Calculated properties

formula; symmetry; functional; remark; formation energy [eV/atom]
GaAl3Pd4; Im-3m, no. 229; MS-PBEl; -; -0.9
W2TaMo3; P2/m; HSE06; doubtful: it includes the strain energy of another functional's geometry; -0.1
SnPb3Se3Te; R3m; PBEsol; -; -0.3
GaZn3O4; I-42m, no. 121; PBEsol; -; -1.4
LiTa2NbO8; C2; r²SCAN; -; -3.0
HgBe3Te4; P-43m, no. 215; HSE06; -; -0.4
Pt4Ti3; I4/mmm, no. 139; optB86b-vdW; doubtful: it includes the strain energy of another functional's geometry; -0.8
lanthanum copper oxysulfide (LaCuOS); Cmme, no. 67; MS0; -; -2.2
RuWCN; Pmn21; PET-OMAD-S (machine-learned potential); -; 0.0
Pb2HgSnSe4; R-3m; r²SCAN; -; -0.5
HgCu2Br2I2; P1, no. 1; r²SCAN; -; -0.5
TaLiNa2SSe3; Cm, no. 8; PBEsol; -; -1.0
CaB2ZrO6; R-3c, no. 167; r²SCAN; -; -3.2
TiMoGe; Pmm2; rSCAN; doubtful: it includes the strain energy of another functional's geometry; -0.5
Cd2Pb2S3Te; Pm, no. 6; SCAN+rVV10; -; -0.5
MgSrSF2; P4mm, no. 99; PET-MAD-S 1.6 (machine-learned potential); -; -3.2
HfTiSe4; C2/m; HSE06; doubtful: it includes the strain energy of another functional's geometry; -1.4
Mg3BeSeTeS2; Cm, no. 8; PBEsol; -; -1.1
Al2Ga2AsSb3; P3m1, no. 156; HSE06; -; -0.3
cubic NbBaO3; -; LDA; doubtful: it includes the strain energy of another functional's geometry; -3.3
FeAg2Cu; P4/mmm; LDA; doubtful: it includes the strain energy of another functional's geometry; 0.3
V3Ta2C2N3; P-6m2, no. 187; MACE-MPA-0 (machine-learned potential); -; -0.7
MgRb2SiS4; I-42m, no. 121; r²SCAN; -; -1.4
AuPt7; Fm-3m, no. 225; PET-OMat-S (machine-learned potential); -; 0.0
V3NbLu4Si4; I-42m, no. 121; AM05; doubtful: it includes the strain energy of another functional's geometry; -0.6
KGdO2; R-3m, no. 166; r²SCAN; -; -2.7
half-Heusler RuZrTe; -; PET-OMat-S (machine-learned potential); -; -0.7
HgCd3Se4; R3m, no. 160; LDA; -; -0.4
NbPd; Pmma; PET-OMat-S (machine-learned potential); -; -0.3
HfLi2K2Se4; C2/m, no. 12; WC; -; -1.3
SnGe3SeTe3; Pm, no. 6; r2SCAN+rVV10; -; -0.1
In2Au2Ca; I4/mmm, no. 139; MS2; doubtful: it includes the strain energy of another functional's geometry; -0.5